[r²SCAN + T-matrix and Boltzmann transport] zinc-blende BN, silicon substituting for nitrogen, [defect] = 1×10²⁰ cm⁻³, q = -1, ignoring scattering from mobile carriers (remark: this method missed its lab check on dopants that give free carriers): avg. phonon-defect scattering rate (ΔM only, f = 3 THz) = 0.029 ns⁻¹, avg. phonon-defect scattering rate (ΔM only, f = 4 THz) = 0.098 ns⁻¹, avg. phonon-defect scattering rate (ΔM only, f = 6 THz) = 0.59 ns⁻¹, avg. phonon-defect scattering rate (ΔM only, f = 8 THz) = 2.4 ns⁻¹, avg. phonon-defect scattering rate (ΔM only, f = 12 THz) = 28 ns⁻¹, avg. phonon-defect scattering rate (ΔM only, f = 16 THz) = 63 ns⁻¹
[r²SCAN + T-matrix and Boltzmann transport] α-Al2O3, potassium substituting for aluminum, q = -2, K relaxed off-site, no electron–phonon scattering, defect density 1e20 cm⁻³ (remark: this method missed its lab check on dopants that give free carriers): avg. phonon-defect scattering rate (ΔM only, f = 2 THz) = 0.015 ns⁻¹, avg. phonon-defect scattering rate (ΔM only, f = 3 THz) = 0.086 ns⁻¹, avg. phonon-defect scattering rate (ΔM only, f = 4 THz) = 0.33 ns⁻¹, avg. phonon-defect scattering rate (ΔM only, f = 6 THz) = 3.5 ns⁻¹, avg. phonon-defect scattering rate (ΔM only, f = 8 THz) = 19 ns⁻¹, avg. phonon-defect scattering rate (ΔM only, f = 12 THz) = 15 ns⁻¹
[r²SCAN + T-matrix and Boltzmann transport] rock-salt MgO, manganese substituting for magnesium, charge q = 0, 2S = 5, n_def = 1×10²⁰ cm⁻³ (remark: this method missed its lab check; leaves out scattering by the defect's spin or reorientation): avg. phonon-defect scattering rate (ΔM only, f = 2 THz) = 0.17 ns⁻¹, avg. phonon-defect scattering rate (ΔM only, f = 3 THz) = 1.1 ns⁻¹, avg. phonon-defect scattering rate (ΔM only, f = 4 THz) = 5.6 ns⁻¹, avg. phonon-defect scattering rate (ΔM only, f = 6 THz) = 110 ns⁻¹, avg. phonon-defect scattering rate (ΔM only, f = 8 THz) = 43 ns⁻¹, avg. phonon-defect scattering rate (ΔM only, f = 12 THz) = 17 ns⁻¹
[HSE06 (partly with r²SCAN force constants) + T-matrix and Boltzmann transport] 4H-SiC (P63mc), Ca on Si's site, 4H polytype, quasi-cubic (k) Si site, charge +1, 3 unpaired electrons, no free-carrier scattering, 1e20 defects/cm³ (remark: the same calculation in r2SCAN missed its lab check on dopants that give free carriers; leaves out scattering by the defect's spin or reorientation; from a small supercell, whose images affect the defect strongly): avg. phonon-defect scattering rate (ΔM only, f = 2 THz) = 0.014 ns⁻¹, avg. phonon-defect scattering rate (ΔM only, f = 3 THz) = 0.074 ns⁻¹, avg. phonon-defect scattering rate (ΔM only, f = 4 THz) = 0.27 ns⁻¹, avg. phonon-defect scattering rate (ΔM only, f = 6 THz) = 2.1 ns⁻¹, avg. phonon-defect scattering rate (ΔM only, f = 8 THz) = 17 ns⁻¹, avg. phonon-defect scattering rate (ΔM only, f = 12 THz) = 19 ns⁻¹
[HSE06 (partly with r²SCAN force constants) + T-matrix and Boltzmann transport] B4 ZnO, nickel substituting for zinc, defect charge +1, spin moment 3 μ_B, concentration 1·10²⁰ cm⁻³, neglecting scattering by free electrons and holes (remark: the same calculation in r2SCAN missed its lab check on dopants that give free carriers; leaves out scattering by the defect's spin or reorientation): avg. phonon-defect scattering rate (ΔM only, f = 1.5 THz) = 0.0089 ns⁻¹, avg. phonon-defect scattering rate (ΔM only, f = 2 THz) = 0.031 ns⁻¹, avg. phonon-defect scattering rate (ΔM only, f = 3 THz) = 0.40 ns⁻¹, avg. phonon-defect scattering rate (ΔM only, f = 4 THz) = 0.88 ns⁻¹
[PBEsol (partly with r²SCAN force constants) + T-matrix and Boltzmann transport] wurtzite GaN (P6_3mc), aluminum substituting for gallium, 1 × 10²⁰ neutral defects per cubic centimeter (remark: the same calculation in r2SCAN missed its lab check): avg. phonon-defect scattering rate (ΔM only, f = 1 THz) = 0.018 ns⁻¹, avg. phonon-defect scattering rate (ΔM only, f = 1.5 THz) = 0.088 ns⁻¹, avg. phonon-defect scattering rate (ΔM only, f = 2 THz) = 0.27 ns⁻¹, avg. phonon-defect scattering rate (ΔM only, f = 3 THz) = 1.4 ns⁻¹, avg. phonon-defect scattering rate (ΔM only, f = 4 THz) = 5.3 ns⁻¹, avg. phonon-defect scattering rate (ΔM only, f = 6 THz) = 38 ns⁻¹
[PBEsol (partly with r²SCAN force constants) + T-matrix and Boltzmann transport] alpha-Ga2O3, iron substituting for gallium, charge q = 0, 2S = 5, n_def = 1×10²⁰ cm⁻³ (remark: the same calculation in r2SCAN missed its lab check; leaves out scattering by the defect's spin or reorientation): avg. phonon-defect scattering rate (ΔM only, f = 1.5 THz) = 0.011 ns⁻¹, avg. phonon-defect scattering rate (ΔM only, f = 2 THz) = 0.039 ns⁻¹, avg. phonon-defect scattering rate (ΔM only, f = 3 THz) = 0.28 ns⁻¹, avg. phonon-defect scattering rate (ΔM only, f = 4 THz) = 2.0 ns⁻¹, avg. phonon-defect scattering rate (ΔM only, f = 6 THz) = 4.5 ns⁻¹, avg. phonon-defect scattering rate (ΔM only, f = 8 THz) = 6.1 ns⁻¹
[HSE06 (partly with r²SCAN force constants) + T-matrix and Boltzmann transport] 2H-AlN, arsenic substituting for nitrogen, 1 × 10²⁰ neutral defects per cubic centimeter (remark: the same calculation in r2SCAN missed its lab check): avg. phonon-defect scattering rate (ΔM only, f = 2 THz) = 0.71 ns⁻¹, avg. phonon-defect scattering rate (ΔM only, f = 3 THz) = 4.8 ns⁻¹, avg. phonon-defect scattering rate (ΔM only, f = 4 THz) = 24 ns⁻¹, avg. phonon-defect scattering rate (ΔM only, f = 6 THz) = 190 ns⁻¹, avg. phonon-defect scattering rate (ΔM only, f = 8 THz) = 59 ns⁻¹, avg. phonon-defect scattering rate (ΔM only, f = 12 THz) = 85 ns⁻¹
[r²SCAN + T-matrix and Boltzmann transport] zinc-blende GeSi (F-43m), lead substituting for germanium, ordered structure, neutral charge state, defect concentration 1×10²⁰ cm⁻³ (remark: this method missed its lab check; the real, disordered material conducts heat much less well): avg. phonon-defect scattering rate (ΔM only, f = 0.5 THz) = 0.036 ns⁻¹, avg. phonon-defect scattering rate (ΔM only, f = 1 THz) = 0.77 ns⁻¹, avg. phonon-defect scattering rate (ΔM only, f = 1.5 THz) = 7.9 ns⁻¹, avg. phonon-defect scattering rate (ΔM only, f = 2 THz) = 110 ns⁻¹, avg. phonon-defect scattering rate (ΔM only, f = 3 THz) = 56 ns⁻¹, avg. phonon-defect scattering rate (ΔM only, f = 4 THz) = 39 ns⁻¹
[r²SCAN + T-matrix and Boltzmann transport] wurtzite BeO (P6_3mc), magnesium substituting for beryllium, 1 × 10²⁰ neutral defects per cubic centimeter (remark: this method missed its lab check): avg. phonon-defect scattering rate (ΔM only, f = 3 THz) = 0.16 ns⁻¹, avg. phonon-defect scattering rate (ΔM only, f = 4 THz) = 0.56 ns⁻¹, avg. phonon-defect scattering rate (ΔM only, f = 6 THz) = 4.3 ns⁻¹, avg. phonon-defect scattering rate (ΔM only, f = 8 THz) = 27 ns⁻¹, avg. phonon-defect scattering rate (ΔM only, f = 12 THz) = 46 ns⁻¹, avg. phonon-defect scattering rate (ΔM only, f = 16 THz) = 71 ns⁻¹
[HSE06 (partly with r²SCAN force constants) + T-matrix and Boltzmann transport] bixbyite In2O3 (Ia-3), Mo on In's site, C2-symmetric In site, charge +3, no free-carrier scattering, 1e20 defects/cm³ (remark: the same calculation in r2SCAN missed its lab check on dopants that give free carriers): avg. phonon-defect scattering rate (ΔM only, f = 0.5 THz) = 0.00040 ns⁻¹, avg. phonon-defect scattering rate (ΔM only, f = 1 THz) = 0.0063 ns⁻¹, avg. phonon-defect scattering rate (ΔM only, f = 1.5 THz) = 0.033 ns⁻¹, avg. phonon-defect scattering rate (ΔM only, f = 2 THz) = 0.12 ns⁻¹, avg. phonon-defect scattering rate (ΔM only, f = 3 THz) = 0.83 ns⁻¹, avg. phonon-defect scattering rate (ΔM only, f = 4 THz) = 3.4 ns⁻¹
[r²SCAN + T-matrix and Boltzmann transport] tetragonal GeO2, gallium substituting for germanium, [defect] = 1×10²⁰ cm⁻³, q = -1, ignoring scattering from mobile carriers (remark: this method missed its lab check on dopants that give free carriers): avg. phonon-defect scattering rate (ΔM only, f = 1.5 THz) = 0.00025 ns⁻¹, avg. phonon-defect scattering rate (ΔM only, f = 2 THz) = 0.00083 ns⁻¹, avg. phonon-defect scattering rate (ΔM only, f = 3 THz) = 0.0051 ns⁻¹, avg. phonon-defect scattering rate (ΔM only, f = 4 THz) = 0.027 ns⁻¹, avg. phonon-defect scattering rate (ΔM only, f = 6 THz) = 0.28 ns⁻¹, avg. phonon-defect scattering rate (ΔM only, f = 8 THz) = 0.23 ns⁻¹
[HSE06 (partly with r²SCAN force constants) + T-matrix and Boltzmann transport] zinc-blende GaP (F-43m), Na on Ga's site, charge -2, no free-carrier scattering, 1e20 defects/cm³ (remark: the same calculation in r2SCAN missed its lab check on dopants that give free carriers): avg. phonon-defect scattering rate (ΔM only, f = 0.5 THz) = 0.0039 ns⁻¹, avg. phonon-defect scattering rate (ΔM only, f = 1 THz) = 0.065 ns⁻¹, avg. phonon-defect scattering rate (ΔM only, f = 1.5 THz) = 0.36 ns⁻¹, avg. phonon-defect scattering rate (ΔM only, f = 2 THz) = 1.3 ns⁻¹, avg. phonon-defect scattering rate (ΔM only, f = 3 THz) = 12 ns⁻¹
[HSE06 (partly with r²SCAN force constants) + T-matrix and Boltzmann transport] ZnInGaO4 (R3m), beryllium substituting for zinc, ordered structure, neutral charge state, defect concentration 1×10²⁰ cm⁻³ (remark: the same calculation in r2SCAN missed its lab check; the real, disordered material conducts heat much less well): avg. phonon-defect scattering rate (ΔM only, f = 0.5 THz) = 0.0035 ns⁻¹, avg. phonon-defect scattering rate (ΔM only, f = 1 THz) = 0.055 ns⁻¹, avg. phonon-defect scattering rate (ΔM only, f = 1.5 THz) = 0.27 ns⁻¹, avg. phonon-defect scattering rate (ΔM only, f = 2 THz) = 0.87 ns⁻¹, avg. phonon-defect scattering rate (ΔM only, f = 3 THz) = 8.8 ns⁻¹, avg. phonon-defect scattering rate (ΔM only, f = 4 THz) = 25 ns⁻¹
[r²SCAN + T-matrix and Boltzmann transport] diamond cubic Si (Fd-3m), bromine on a lattice site, [defect] = 1×10²⁰ cm⁻³, q = +1, ignoring scattering from mobile carriers (remark: this method missed its lab check on dopants that give free carriers; rough, as its electronic state depends on the k-points): avg. phonon-defect scattering rate (ΔM only, f = 1 THz) = 0.099 ns⁻¹, avg. phonon-defect scattering rate (ΔM only, f = 1.5 THz) = 0.61 ns⁻¹, avg. phonon-defect scattering rate (ΔM only, f = 2 THz) = 2.7 ns⁻¹, avg. phonon-defect scattering rate (ΔM only, f = 3 THz) = 60 ns⁻¹, avg. phonon-defect scattering rate (ΔM only, f = 4 THz) = 89 ns⁻¹, avg. phonon-defect scattering rate (ΔM only, f = 6 THz) = 44 ns⁻¹
[r²SCAN + T-matrix and Boltzmann transport] zinc-blende InAs, phosphorus substituting for arsenic, 1 × 10²⁰ neutral defects per cubic centimeter (remark: this method missed its lab check; the host's gap nearly or wholly closes in this functional): avg. phonon-defect scattering rate (ΔM only, f = 0.5 THz) = 0.0089 ns⁻¹, avg. phonon-defect scattering rate (ΔM only, f = 1 THz) = 0.20 ns⁻¹, avg. phonon-defect scattering rate (ΔM only, f = 1.5 THz) = 2.5 ns⁻¹, avg. phonon-defect scattering rate (ΔM only, f = 2 THz) = 3.8 ns⁻¹